Calculated properties

BiP2O6 in Cmcm, no. 63
functional: r2SCAN
wavelength at the reflectance minimum: 670 nm
reflectance at the dip: 7 %

intermetallic Sr2Zn7Ga in P-4m2, no. 115
functional: r2SCAN
wavelength at the reflectance minimum: 400 nm
reflectance at the dip: 46 %

zirconium niobium oxide (Zr3NbO) in Pm-3m, no. 221
functional: r2SCAN
wavelength at the reflectance minimum: 410 nm
reflectance at the dip: 52 %

intermetallic Ni2ZnIn in Fm-3m, no. 225
functional: r2SCAN
wavelength at the reflectance minimum: 460 nm
reflectance at the dip: 24 %

intermetallic Sr2MgCu3Sn4 in P-4m2, no. 115
functional: r2SCAN
wavelength at the reflectance minimum: 550 nm
reflectance at the dip: 36 %

La3SeS2 in P-3m1, no. 164
functional: r2SCAN+rVV10
wavelength at the reflectance minimum: 520 nm
reflectance at the dip: 17 %

lanthanum gold aluminum silicide (La2Au3Al4Si2) in Cmmm, no. 65
functional: r2SCAN
wavelength at the reflectance minimum: 440 nm
reflectance at the dip: 43 %

terbium copper silicide (TbCuSi) in P6_3/mmc, no. 194
functional: r2SCAN
wavelength at the reflectance minimum: 460 nm
reflectance at the dip: 30 %

ThCr2Si2-type KNi2Se2
functional: r2SCAN
wavelength at the reflectance minimum: 420 nm
reflectance at the dip: 8 %

intermetallic MnZn2 in P6/mmm, no. 191
functional: r2SCAN
wavelength at the reflectance minimum: 490 nm
reflectance at the dip: 48 %

intermetallic Y3Ir3In2Sn in Amm2, no. 38
functional: r2SCAN
wavelength at the reflectance minimum: 600 nm
reflectance at the dip: 40 %

Hf3Mn2Pt in P4/mmm
functional: r2SCAN
wavelength at the reflectance minimum: 500 nm
reflectance at the dip: 51 %

intermetallic Ta4Ir5Ga in Pmmm, no. 47
functional: r2SCAN
wavelength at the reflectance minimum: 720 nm
reflectance at the dip: 42 %

SrCoGe3 in I4mm
functional: r2SCAN
wavelength at the reflectance minimum: 400 nm
reflectance at the dip: 44 %

Rh2ZrIn in Fm-3m
functional: r2SCAN
wavelength at the reflectance minimum: 570 nm
reflectance at the dip: 36 %

intermetallic LaCu2Al2 in I4/mmm, no. 139
functional: r2SCAN
wavelength at the reflectance minimum: 540 nm
reflectance at the dip: 43 %

intermetallic RuIr in P-6m2, no. 187
functional: r2SCAN
wavelength at the reflectance minimum: 660 nm
reflectance at the dip: 66 %

titanium niobium carbide (TiNb2C3) in C2/m, no. 12
functional: r2SCAN
wavelength at the reflectance minimum: 530 nm
reflectance at the dip: 34 %

intermetallic NiCuGa6 in Cmmm, no. 65
functional: r2SCAN
wavelength at the reflectance minimum: 670 nm
reflectance at the dip: 66 %

intermetallic Ba2Ir2In3 in C2/m, no. 12
functional: r2SCAN
wavelength at the reflectance minimum: 540 nm
reflectance at the dip: 44 %

Cs2Yb2AsP in P4mm
functional: r2SCAN+rVV10
wavelength at the reflectance minimum: 670 nm
reflectance at the dip: 15 %

intermetallic NaCaNi in P-3m1, no. 164
functional: r2SCAN
wavelength at the reflectance minimum: 410 nm
reflectance at the dip: 42 %

chromium hafnium nitride (CrHfN) in P4/nmm, no. 129
functional: r2SCAN
wavelength at the reflectance minimum: 740 nm
reflectance at the dip: 40 %

Ta3B2S in P63/mmc
functional: r2SCAN
wavelength at the reflectance minimum: 400 nm
reflectance at the dip: 42 %